Computed values

hcp La [P63/mmc]; HSE06; density of states N(E) averaged over approximately EF ± 0.2 eV 1.508 states/eV per atom; ⟨vF⟩ 3.251 10⁵ m/s; VRH shear modulus G 11.24 GPa; Young's modulus (Voigt–Reuss–Hill average) 29.38 GPa; C11 42.06 GPa; C12 14.66 GPa; vs observed: La (dhcp, P63/mmc): shear modulus = 14.3 GPa (300 K), Young's modulus = 38 GPa
MnFe₂Al₃ [Cmmm], on the lattice of MnFe2Ga3; PBEsol; density of states N(E) averaged over approximately EF ± 0.2 eV 0.695 states/eV per atom; spin polarization near EF -53.34 %; largest atomic spin magnetic moment 2.292 μ_B
Sn₆SSeTe₄ [Cm]; MACE-MPA-0 (machine-learned potential); volume 35.6 Å3/atom
GaAl₆P₄As₃ [R3m]; PET-MAD-S 1.6 (machine-learned potential); lowest q = 0 optical phonon frequency ν_opt (minus sign if imaginary) 45.23 cm-1
Hf₂PtSi₂ [C2/m], on the lattice of Hf2NiSi2; r2SCAN+rVV10; density of states N(E) averaged over approximately EF ± 0.2 eV 0.427 states/eV per atom
Zn₅SeTe₄ [I4̄], on the lattice of Zn5STe4; r²SCAN; computed Eg^dir 1.890 eV
Cu₂CoI₄ [Fmm2], +2.25% biaxial strain in the (001) plane, other dimensions held; PBEsol+DMFT; maximum dynamically screened moment of a d shell in the paramagnetic state 2.908 μ_B; largest instantaneous d-electron local moment 2.929 μ_B
CuSiO₃ [R3c]; PBEsol; C44 60.25 GPa; largest atomic spin magnetic moment 0.601 μ_B; Poisson's ratio from the Hill-averaged bulk and shear moduli 0.341; aggregate compressional wave velocity VP 7.994 km s⁻¹; transverse sound velocity vt of the polycrystalline aggregate 3.927 km s⁻¹; Debye temperature from elastic constants 645.1 K
NbRuIrCu [Pmmm]; r²SCAN; volume 14.2 Å3/atom
Ni₄Mo₃WO₁₆ [C2]; LAK; largest atomic spin magnetic moment 1.671 μ_B
Ag₂GaO₄ [I4₁/a]; PBEsol; computed band gap 0.00 eV
CaGe₂O₅ [P1̄]; HSE06; computed Eg^dir 4.666 eV
MoWIr₆Ge₈ [R3]; r²SCAN; crystal density 13.51 g/cm3; average nearest-neighbour interatomic distance 2.439 Å; cell length a 7.024 Å; unit cell dimension c 17.38 Å; mean bond length between the Ir site and its 13 nearest neighbours 2.861 Å
AlB₄N₃P₂ [R3m]; PBEsol (remark: doubtful: the gap is so narrow that the bands may be crossed or inverted); computed Eg^dir 1.083 eV
fergusonite LuNbO₄ [C2/c], +4.5% biaxial strain in the (001) plane; PBEsol (remark: doubtful); k (193 nm) 0.937
IrPd3 [Pm-3m]; PET-OMat-S (machine-learned potential); lowest q = 0 optical phonon frequency ν_opt (minus sign if imaginary) 124.7 cm-1
VGeO4 [Cmmm]; PBEsol; density of states N(E) averaged over approximately EF ± 0.4 eV 0.427 states/eV per atom; spin polarization near EF 77.70 %; largest atomic spin magnetic moment 0.792 μ_B; energy relative to the ordered I41md structure -8.044 meV/atom
BaCa₂Cd [Cmcm]; HSE06; lowest q = 0 optical phonon frequency ν_opt (minus sign if imaginary) 47.52 cm-1
PbHg2Te3 [P-3m1]; r2SCAN+rVV10; volume 29.6 Å3/atom
Ga7N2P5 [I-4m2], +0.75% uniaxial strain along [001]; r²SCAN; electron effective mass m* 0.12 m_e
KBiSeTe [R3m]; r²SCAN; volume 33.8 Å3/atom
Al₄PAsSb₂ [I4̄2m]; PBEsol; hole effective mass (harmonic mean over directions) 0.225 m_e
Hf5Ir [C2/m]; HSE06; formation energy from the elements -0.31 eV atom⁻¹
Ba2La2O5 [P21/c]; evGW0@r2SCAN; computed Eg^dir 5.921 eV